Simulation summary

At the DFT (r2SCAN) level, an O atom (bonded to 1 In and 2 Ga at 1.81 to 2.23 Å) in low-density amorphous structure of InGaZnO₄ at 4.75 grams per cubic centimetre (defect-free, melt-quenched sample 1) (remark: such values missed their lab check; a learned potential made the glass; the sign means little, as η is near 1) shows a ¹⁷O QCC (C_Q) of 3.80 MHz and an EFG asymmetry parameter η of 0.94.
According to HSE06 on r²SCAN geometries, an O atom (bonded to 1 In and 2 Ga; 3.97 Å from the defect) at an O vacancy holding two H (charge +2; as one H on metal and a hydroxyl; the missing O was bonded to 1 Ga and 3 Zn; nearest metals Ga at 1.7 Å, Zn at 2.1 Å, Zn at 2.2 Å, Zn at 2.7 Å and Ga at 3.0 Å) in amorphous indium gallium zinc oxide with an atomic ratio of In:Ga:Zn = 1:3:2 (remark: such values missed their lab check; a learned potential made the glass; includes a lasting rearrangement of the glass) has a ¹⁷O QCC (C_Q) of 5.97 MHz.
According to HSE06 on r²SCAN geometries, an O atom (bonded to 4 In; 2.93 Å from the defect) at an O vacancy holding two H (charge 0; as two H on metals; the missing O was bonded to 3 In and 1 Zn; nearest metals In at 1.9 Å, In at 2.5 Å, In at 2.5 Å, Zn at 2.6 Å and In at 3.6 Å) in amorphous indium gallium zinc oxide with an atomic ratio of In:Ga:Zn = 5:1:3 (remark: such values missed their lab check; a learned potential made the glass) has a ¹⁷O QCC (C_Q) of -1.82 MHz.
At the HSE06 on r²SCAN geometries level, an O atom (bonded to 3 Ga at 1.85 to 1.95 Å) in non-crystalline Ga₂O₃ (defect-free, melt-quenched sample 2) (remark: such values missed their lab check; a learned potential made the glass) shows a ¹⁷O QCC (C_Q) of 4.61 MHz.
At the r²SCAN with semicore states level, an O atom (bonded to 2 Ga and 1 Zn at 1.84 to 2.02 Å) in amorphous indium gallium zinc oxide with an atomic ratio of In:Ga:Zn = 2:2:1 (defect-free, melt-quenched sample 5) (remark: such values missed their lab check; a learned potential made the glass) shows a ¹⁷O QCC (C_Q) of 5.62 MHz.
At the LAK on r²SCAN geometries level, an O atom (bonded to 3 In and 1 Ga at 1.88 to 2.42 Å) in amorphous In-Ga-Zn oxide (In:Ga:Zn = 3:1:1) (defect-free, quenched sample 1) (remark: such values missed their lab check; a learned potential made the glass) shows a ¹⁷O QCC (C_Q) of 3.02 MHz.
At the DFT (r2SCAN) level, an O atom (bonded to 4 Zn; 1.93 Å from the defect) at interstitial H (charge +1; as a hydroxyl; nearest metals Zn at 2.5 Å, Zn at 2.5 Å, Zn at 2.5 Å, Zn at 2.6 Å and Zn at 2.7 Å) in amorphous indium zinc oxide with an atomic In:Zn ratio of 1:5 (remark: such values missed their lab check; a learned potential made the glass) shows a ¹⁷O QCC (C_Q) of -2.05 MHz and an EFG asymmetry parameter η of 0.56.
According to DFT (r2SCAN), an O atom (bonded to 2 In and 1 Zn; to 3 In and 1 Zn without the defect; 3.43 Å from the defect) at interstitial H (charge -1; as a hydroxyl; nearest metals Ga at 2.4 Å, In at 2.5 Å, In at 2.6 Å, Zn at 2.7 Å and In at 3.0 Å) in amorphous indium gallium zinc oxide with an atomic ratio of In:Ga:Zn = 2:1:1 (remark: such values missed their lab check; a learned potential made the glass; it may ionize in a larger cell; metals trap two of the electrons, and in HSE06 such forms are almost never as stable as charge +1) has a ¹⁷O QCC (C_Q) of -3.18 MHz and an EFG asymmetry parameter η of 0.66.
At the HSE06 on r²SCAN geometries level, an O atom (bonded to 2 In and 1 Ga at 1.81 to 2.10 Å) in amorphous In-Ga-Zn oxide (In:Ga:Zn = 1:1:2) (defect-free, quenched sample 6) (remark: such values missed their lab check; a learned potential made the glass) shows a ¹⁷O QCC (C_Q) of 4.64 MHz.
According to DFT (r2SCAN), an O atom (bonded to 1 In and 2 Ga; 3.51 Å from the defect) at an O vacancy (charge 0; the missing O was bonded to 2 In and 1 Ga; nearest metals Ga at 1.7 Å, In at 1.9 Å, In at 2.0 Å, Ga at 3.7 Å and In at 3.7 Å) in amorphous In-Ga oxide (In:Ga = 1:1) (remark: such values missed their lab check; a learned potential made the glass; the structure isn't a minimum in HSE06) has a ¹⁷O QCC (C_Q) of 5.31 MHz and an EFG asymmetry parameter η of 0.33.
At the DFT (r2SCAN) level, an O atom (bonded to 1 In, 1 Ga and 1 Zn; 3.23 Å from the defect) at an O vacancy holding one H (charge -1; as H on metal; the missing O was bonded to 1 In, 1 Ga and 2 Zn; nearest metals Zn at 1.6 Å, In at 2.0 Å, In at 2.2 Å, Zn at 2.3 Å and Ga at 3.0 Å) in amorphous In-Ga-Zn oxide (In:Ga:Zn = 4:2:3) (remark: such values missed their lab check; a learned potential made the glass; it may ionize in a larger cell; metals trap two of the electrons, and in HSE06 such forms are almost never as stable as charge +1) shows a ¹⁷O QCC (C_Q) of 5.85 MHz and an EFG asymmetry parameter η of 0.18.
At the DFT (r2SCAN) level, an O atom (bonded to 2 In and 1 Ga; 3.19 Å from the defect) at interstitial H (charge -1; as a hydroxyl; nearest metals Zn at 2.3 Å, In at 2.5 Å, Ga at 2.6 Å, In at 2.8 Å and In at 3.4 Å) in amorphous In-Ga-Zn oxide (In:Ga:Zn = 3:2:1) (remark: such values missed their lab check; a learned potential made the glass; it may ionize in a larger cell; metals trap two of the electrons, and in HSE06 such forms are almost never as stable as charge +1) shows a ¹⁷O QCC (C_Q) of 5.59 MHz and an EFG asymmetry parameter η of 0.45.